r²SCAN gives CaThSe2 (R-3m) a minimum plasma energy over polarizations of 2.24 eV, a solar-weighted absorptance of a planar surface of 56 %, a negative of the ratio of the real to the imaginary part of the permittivity at 633 nm of 0.06, a reflectivity at 633 nm of 28 % and a daylight transmission through a film of thickness 10 nm of 69 %.

r2SCAN+rVV10 predicts that GaGe₂PtSr₂ (P3m1) (wavelength: 633, thickness: 10) has a minimum plasma energy over polarizations of 1.05 eV, a median-to-maximum ratio of the plasma frequencies along the three principal axes of 1, a reflectivity at 633 nm of 49 %, a negative of the ratio of the real to the imaginary part of the permittivity at 633 nm of 0.04, a L* of 70 and an a* of 3.

r²SCAN gives Li₃Lu₂Te₄ (R3̄m) (wavelength: 633, thickness: 10) a minimum plasma energy over polarizations of 0.62 eV, a median-to-maximum ratio of the plasma frequencies along the three principal axes of 1, an energy width ΔE of the transparent range above the lowest plasmon resonance of 0.00 eV, a reflectivity at 633 nm of 16 %, a negative of the ratio of the real to the imaginary part of the permittivity at 633 nm of 0.00 and a L* of 51.

GGA-PBEsol gives CF₄MgZr₂ (P3̄m1) (wavelength: 1550, thickness: 10) a minimum plasma energy over polarizations of 0.00 eV, an energy width ΔE of the transparent range above the lowest plasmon resonance of 0.13 eV, a reflectivity at 1550 nm of 67 %, a negative of the ratio of the real to the imaginary part of the permittivity at 1550 nm of 2.77, a L* of 70 and an a* of 9.

GGA-PBE predicts that B2 PtSc (Pm3̄m) (wavelength: 633, thickness: 10) has a minimum plasma energy over polarizations of 7.09 eV, an energy width ΔE of the transparent range above the lowest plasmon resonance of 0.00 eV, a reflectivity at 633 nm of 61 %, a negative of the ratio of the real to the imaginary part of the permittivity at 633 nm of 0.83, a L* of 73 and an a* of 9.

r²SCAN gives LiCaHg (Pnma) a minimum plasma energy over polarizations of 3.89 eV, a solar-weighted absorptance of a planar surface of 25 %, a negative of the ratio of the real to the imaginary part of the permittivity at 350 nm of 1.48, a reflectivity at 350 nm of 60 %, a visible light transmittance of a film 10 nm thick of 39 % and a reflectivity difference ΔR between polarisations at λ = 350 nm of 10 points.

r²SCAN gives HfN₂Sc (I4₁/amd) a minimum plasma energy over polarizations of 6.45 eV, a solar-weighted absorptance of a planar surface of 24 %, a negative of the ratio of the real to the imaginary part of the permittivity at 633 nm of 6.98, a reflectivity at 633 nm of 90 %, a visible light transmittance of a film 10 nm thick of 90 % and a reflectivity difference ΔR between polarisations at λ = 633 nm of 4 points.

GGA-PBEsol gives Y2PtAu (Fm-3m) (wavelength: 633, thickness: 10) a minimum plasma energy over polarizations of 5.83 eV, a reflectivity at 633 nm of 43 %, a negative of the ratio of the real to the imaginary part of the permittivity at 633 nm of 0.32, a L* of 65, an a* of 7 and a colour coordinate b* of 4.